Calculated properties

Crystal & Space group & Case & Method & Remark & Result \\
\hline
NbPtS4 & P2/m & - & PBE & - & density of states within about 0.2 eV of the Fermi level 0.617 states/eV per atom \\
LaPdCu4 & R3m & at 6 GPa & PBEsol & - & density of states within about 0.2 eV of the Fermi level 0.488 states/eV per atom \\
Co4InTl & P-6m2 & at 6 GPa & PBE & - & density of states within about 0.2 eV of the Fermi level 1.702 states/eV per atom; spin polarisation near the Fermi level -67.36 %; largest spin moment on one atom 1.404 μB \\
Co4Fe2PbSi & R-3m & under biaxial strain of +1% in the (0001) plane & RPBE & - & density of states within about 0.2 eV of the Fermi level 0.648 states/eV per atom; spin polarisation near the Fermi level -31.23 %; largest spin moment on one atom 2.769 μB \\
SrTaO3 & Pm-3m & on the lattice of SrRuO3 & PBE & doubtful & density of states within about 0.2 eV of the Fermi level 0.199 states/eV per atom \\
BiNbO6Sr2 & P4/mmm & - & optB86b-vdW & - & density of states within about 0.2 eV of the Fermi level 0.136 states/eV per atom \\
anti-CdI2-type OTi2 & P-3m1 & - & PBEsol & - & density of states within about 0.2 eV of the Fermi level 0.371 states/eV per atom \\
ordered Mo0.875W0.125 & Im-3m & - & r²SCAN+rVV10 & doubtful & density of states within about 0.2 eV of the Fermi level 0.489 states/eV per atom \\
Al2Rh & P4/mmm & +6.75% shear, axes [100] and [001] & PBE & - & density of states within about 0.2 eV of the Fermi level 0.418 states/eV per atom; mean Fermi velocity 7.051 10⁵ m/s; energy relative to the unstrained cell 13.59 meV/atom; shear stress 3.863 GPa \\
fluorite-type H2La & - & +0.75% [001] uniaxial strain & PBE & - & density of states within about 0.2 eV of the Fermi level 0.316 states/eV per atom; mean Fermi velocity 5.155 10⁵ m/s; energy relative to the unstrained cell 0.136 meV/atom; uniaxial stress, positive in tension 0.375 GPa \\
NiAs-type MoN & P6_3/mmc & - & PBE & - & density of states within about 0.2 eV of the Fermi level 0.477 states/eV per atom; mean Fermi velocity 6.823 10⁵ m/s \\
MoNbS6W & Cm & - & optB88-vdW & - & density of states within about 0.2 eV of the Fermi level 0.347 states/eV per atom \\
PdPtTe2 & P-3m1 & - & r2SCAN & - & density of states within about 0.2 eV of the Fermi level 0.483 states/eV per atom; mean Fermi velocity 5.737 10⁵ m/s \\
AgCu2Pt & C2/m & constrained to the PtNiCu2 lattice & PBEsol & - & density of states within about 0.2 eV of the Fermi level 0.359 states/eV per atom; mean Fermi velocity 7.351 10⁵ m/s; Drude plasma energy (mean over directions) 7.147 eV; resistivity times mean free path, ρλ (mean over directions) 7.984 10⁻¹⁶ Ω m² \\
GaSb & P4/mmm & - & revPBE+SOC & - & density of states within about 0.2 eV of the Fermi level 0.457 states/eV per atom \\
PdAu3 & P-6m2 & - & r²SCAN+rVV10 & - & density of states within about 0.2 eV of the Fermi level 0.390 states/eV per atom; mean Fermi velocity 8.623 10⁵ m/s; shear modulus (Hill average) 32.13 GPa; Young's modulus (Hill average) 90.66 GPa; elastic constant C11 235.5 GPa; elastic constant C12 165.8 GPa \\
O6RuSnSr2 & I4/m & +1.2% [100] uniaxial strain & PBE & not the ground state & density of states within about 0.2 eV of the Fermi level 0.396 states/eV per atom; spin polarisation near the Fermi level -99.56 %; largest spin moment on one atom 1.415 μB; energy relative to the unstrained cell 0.696 meV/atom; uniaxial stress, positive in tension 1.829 GPa \\
rutile O2V & - & - & PBE & - & density of states within about 0.2 eV of the Fermi level 0.509 states/eV per atom; spin polarisation near the Fermi level 96.34 %; shear modulus (Hill average) 117.4 GPa; Young's modulus (Hill average) 300.2 GPa; elastic constant C11 301.7 GPa; elastic constant C12 206.9 GPa \\
Cu6SbSn & Pmm2 & -1.5% [001] uniaxial strain & r2SCAN & - & density of states within about 0.2 eV of the Fermi level 0.212 states/eV per atom \\
InSi & P6_3mc & - & RPBE & - & density of states within about 0.2 eV of the Fermi level 0.531 states/eV per atom; mean Fermi velocity 6.869 10⁵ m/s \\
Mo3NbW2 & C2/m & under biaxial strain of -1.6% in the (010) plane & PBEsol & - & density of states within about 0.2 eV of the Fermi level 0.465 states/eV per atom; energy relative to the unstrained cell 12.30 meV/atom; mean in-plane stress, positive in tension -7.983 GPa \\
TiSnSe4 & P-3m1 & +0.5% biaxial strain in the (0001) plane & LDA & - & density of states within about 0.2 eV of the Fermi level 0.227 states/eV per atom; energy relative to the unstrained cell 0.511 meV/atom; mean in-plane stress, positive in tension 0.670 GPa \\
O4TaW & P-6m2 & - & PBE & - & density of states within about 0.2 eV of the Fermi level 0.506 states/eV per atom \\
HfZrNbN3 & I4mm & +2% biaxial strain in the (110) plane, other dimensions held & r2SCAN & doubtful: the average over energy may be far from the value at the Fermi level itself, and can even change the other way & density of states within about 0.2 eV of the Fermi level 0.325 states/eV per atom \\